DFT results

According to DFT-PBE, monoclinic AlGaN$_2$ in #8 has a calculated minimum vertical band gap of 2.939 eV.